WMo$_{3}$Re$_{4}$ in Pmm2, no. 25 by DFT (r2SCAN) -> ω$_{log}$ 13.5 meV, r2SCAN London penetration depth λ$_{L}$ in the clean limit 60 nm, ξ$_{clean}$ (r²SCAN) 11 nm, r2SCAN superconducting gap anisotropy on the Fermi surface 27 %, electron–phonon coupling constant times mean square phonon energy in r2SCAN 390 meV²
Ta$_{3}$B$_{2}$S$_{3}$ in P3m1, no. 156 by DFT (r2SCAN) -> ω$_{log}$ 22.4 meV, r2SCAN London penetration depth λ$_{L}$ in the clean limit 66 nm, ξ$_{clean}$ (r²SCAN) 3944 nm, electron–phonon coupling constant times mean square phonon energy in r2SCAN 413 meV²
Pd$_{6}$PH$_{3}$ in P4mm, no. 99 by DFT (PBEsol) -> ω$_{log}$ 27.1 meV, London magnetic penetration depth of the defect-free crystal 53 nm, superconducting coherence length in the clean limit 1400 nm, twice the first moment of the Eliashberg function α²F(ω) 830 meV²
lanthanum disilicide in P6/mmm, no. 191 by DFT (PBEsol) -> ω$_{log}$ 17.5 meV, London magnetic penetration depth of the defect-free crystal 45 nm, superconducting coherence length in the clean limit 40 nm, Fermi-surface variation of the superconducting energy gap Δ 21 %, twice the first moment of the Eliashberg function α²F(ω) 580 meV²
ScTi$_{4}$N$_{5}$ in I4/m, no. 87 by DFT (PBEsol) -> ω$_{log}$ 37.0 meV, London magnetic penetration depth of the defect-free crystal 39 nm, superconducting coherence length in the clean limit 76 nm, Fermi-surface variation of the superconducting energy gap Δ 42 %, twice the first moment of the Eliashberg function α²F(ω) 1235 meV²
NaLi$_{2}$C$_{12}$ in P6/mmm, no. 191, spin-orbit: if heavy by DFT (r2SCAN) -> ω$_{log}$ 102.9 meV, clean-limit London penetration depth (r2SCAN, with any spin-orbit correction) 37 nm, clean-limit coherence length (r2SCAN, with any SOC correction) 1166 nm, r2SCAN pairing gap variation over the Fermi surface, with spin-orbit correction if any 12 %, r2SCAN λ⟨ω²⟩ with spin-orbit correction where applied 6736 meV²
Be$_{3}$Al$_{5}$B$_{4}$ in P$\bar{4}$3m, no. 215, spin-orbit: if heavy by DFT (r2SCAN) -> ω$_{log}$ 23.7 meV, clean-limit London penetration depth (r2SCAN, with any spin-orbit correction) 46 nm, clean-limit coherence length (r2SCAN, with any SOC correction) 7104 nm, r2SCAN λ⟨ω²⟩ with spin-orbit correction where applied 649 meV²
Co$_{3}$BeSi$_{4}$ in R3m, no. 160 by DFT (r2SCAN) -> ω$_{log}$ 23.8 meV, r2SCAN London penetration depth λ$_{L}$ in the clean limit 53 nm, ξ$_{clean}$ (r²SCAN) 95 nm, r2SCAN superconducting gap anisotropy on the Fermi surface 65 %, electron–phonon coupling constant times mean square phonon energy in r2SCAN 596 meV²
Sm$_{3}$Bi$_{4}$ in P4/nmm, no. 129 by DFT (r2SCAN) -> ω$_{log}$ 6.2 meV, r2SCAN London penetration depth λ$_{L}$ in the clean limit 104 nm, ξ$_{clean}$ (r²SCAN) 45 nm, r2SCAN superconducting gap anisotropy on the Fermi surface 87 %, electron–phonon coupling constant times mean square phonon energy in r2SCAN 74 meV²
TbYSe$_{2}$ in R$\bar{3}$m, no. 166 by DFT (PBEsol) -> ω$_{log}$ 10.2 meV, London magnetic penetration depth of the defect-free crystal 40 nm, superconducting coherence length in the clean limit 211 nm, Fermi-surface variation of the superconducting energy gap Δ 69 %, twice the first moment of the Eliashberg function α²F(ω) 113 meV²
TiNb2C3 in P-3m1 by DFT (PBEsol) -> ω$_{log}$ 35.3 meV, London magnetic penetration depth of the defect-free crystal 40 nm, superconducting coherence length in the clean limit 108 nm, Fermi-surface variation of the superconducting energy gap Δ 29 %, twice the first moment of the Eliashberg function α²F(ω) 1297 meV²
Ti5C4H in I4/m, spin-orbit: if heavy by DFT (r2SCAN) -> ω$_{log}$ 42.7 meV, clean-limit London penetration depth (r2SCAN, with any spin-orbit correction) 65 nm, clean-limit coherence length (r2SCAN, with any SOC correction) 325 nm, r2SCAN pairing gap variation over the Fermi surface, with spin-orbit correction if any 70 %, r2SCAN λ⟨ω²⟩ with spin-orbit correction where applied 1173 meV²
Ti$_{6}$PtPb in Pm$\bar{3}$, no. 200 by DFT (PBEsol) -> ω$_{log}$ 19.5 meV, London magnetic penetration depth of the defect-free crystal 92 nm, superconducting coherence length in the clean limit 24 nm, Fermi-surface variation of the superconducting energy gap Δ 35 %, twice the first moment of the Eliashberg function α²F(ω) 347 meV²
AlB2-type magnesium diboride by DFT (PBEsol) -> ω$_{log}$ 61.6 meV, London magnetic penetration depth of the defect-free crystal 35 nm, superconducting coherence length in the clean limit 81 nm, Fermi-surface variation of the superconducting energy gap Δ 178 %, twice the first moment of the Eliashberg function α²F(ω) 2665 meV²
Ti2NbC2N in P-3m1, spin-orbit: if heavy by DFT (r2SCAN) -> ω$_{log}$ 37.0 meV, clean-limit London penetration depth (r2SCAN, with any spin-orbit correction) 44 nm, clean-limit coherence length (r2SCAN, with any SOC correction) 92 nm, r2SCAN pairing gap variation over the Fermi surface, with spin-orbit correction if any 33 %, r2SCAN λ⟨ω²⟩ with spin-orbit correction where applied 1317 meV²
titanium silicon carbide MAX phase by DFT (r2SCAN) -> ω$_{log}$ 29.5 meV, r2SCAN London penetration depth λ$_{L}$ in the clean limit 54 nm, ξ$_{clean}$ (r²SCAN) 1210 nm, electron–phonon coupling constant times mean square phonon energy in r2SCAN 626 meV²
TiNb$_{2}$ in P$\bar{3}$m1, no. 164, spin-orbit: if heavy by DFT (r2SCAN) -> ω$_{log}$ 14.7 meV, clean-limit London penetration depth (r2SCAN, with any spin-orbit correction) 58 nm, clean-limit coherence length (r2SCAN, with any SOC correction) 10 nm, r2SCAN pairing gap variation over the Fermi surface, with spin-orbit correction if any 17 %, r2SCAN λ⟨ω²⟩ with spin-orbit correction where applied 408 meV²
ScCoB$_{4}$ in Cmmm, no. 65, spin-orbit: if heavy by DFT (r2SCAN) -> ω$_{log}$ 49.0 meV, r2SCAN λ⟨ω²⟩ with spin-orbit correction where applied 1109 meV²
Ti$_{4}$VC$_{4}$ in C2/m, no. 12, spin-orbit: if heavy by DFT (r2SCAN) -> ω$_{log}$ 41.1 meV, r2SCAN λ⟨ω²⟩ with spin-orbit correction where applied 614 meV²
AlTi$_{4}$N$_{5}$ in I4/mmm, no. 139 by DFT (PBEsol) -> ω$_{log}$ 35.9 meV, London magnetic penetration depth of the defect-free crystal 42 nm, superconducting coherence length in the clean limit 34 nm, Fermi-surface variation of the superconducting energy gap Δ 34 %, twice the first moment of the Eliashberg function α²F(ω) 1440 meV²
Sc$_{2}$Hf$_{4}$C$_{7}$ in I4/mmm, no. 139 by DFT (PBEsol) -> ω$_{log}$ 40.2 meV, London magnetic penetration depth of the defect-free crystal 82 nm, superconducting coherence length in the clean limit 3211 nm, twice the first moment of the Eliashberg function α²F(ω) 967 meV²
Sc3O2S2 in R-3m by DFT (PBEsol) -> ω$_{log}$ 33.8 meV, London magnetic penetration depth of the defect-free crystal 95 nm, superconducting coherence length in the clean limit 10 nm, Fermi-surface variation of the superconducting energy gap Δ 117 %, twice the first moment of the Eliashberg function α²F(ω) 1490 meV²
Nb$_{4}$C$_{3}$O$_{2}$ in R$\bar{3}$m, no. 166 by DFT (PBEsol) -> ω$_{log}$ 25.8 meV, London magnetic penetration depth of the defect-free crystal 80 nm, superconducting coherence length in the clean limit 16 nm, Fermi-surface variation of the superconducting energy gap Δ 27 %, twice the first moment of the Eliashberg function α²F(ω) 1282 meV²
vanadium disilicide in F222, no. 22, spin-orbit: if heavy by DFT (r2SCAN) -> ω$_{log}$ 32.5 meV, r2SCAN λ⟨ω²⟩ with spin-orbit correction where applied 346 meV²